Formula, Case, Functional, Remark, Film-to-electrode N transfer energy ΔE [eV]
wurtzite Al₀.₆₇Sc₀.₃₃N(0001) film sandwiched between two Pt(111) electrodes under short-circuit boundary conditions, "8 cation planes thick, ordered alloy with zigzag chains of the rarer cation, fcc Pt strained to fit the film, abrupt single-domain model, polarized from bottom to top, with one N moved from the film's outermost layer into the electrode at the top interface, one per 55 Å², neutral cell", RPBE on r2SCAN+rVV10 geometries, not checked against measurements, 3.30